Simulation summary

crystal  case  theory  remark  result
bare Ta(110) facet  reaction Ru(dmbd)(CO)3 → Ru(dmbd)(CO)2* + CO* (dissociative adsorption; dmbd = 2,3-dimethylbutadiene), 1.23 nm² cell  transition-state theory on RPBE//r2SCAN+rVV10  r2SCAN+rVV10 missed its lab check on barriers  log10 of the rate constant of crossing the barrier in s⁻¹ (from the adsorbed state, 100 °C) 10.1; log10 of the rate constant of crossing the barrier in s⁻¹ (from the adsorbed state, 200 °C) 10.7; log10 of the rate constant of crossing the barrier in s⁻¹ (from the adsorbed state, 300 °C) 11.1; log10 of the rate constant of crossing the barrier in s⁻¹ (from the adsorbed state, 400 °C) 11.3
Σ3 (55-1)/(117)[1-10] asymmetric tilt grain boundary in rock-salt TaC  -  PBEsol + spin-orbit coupling + Landauer transport  the same calculation in r2SCAN missed its lab check on pure metals' clean boundaries; a lower structure may exist  specific resistance 1.71 fΩ m²; mean electron reflection probability (incident from the (55-1) grain) 65.5 %; mean electron reflection probability (incident from the (117) grain) 62.0 %; Landauer conductance per area 0.3735 ×10¹⁵ S/m²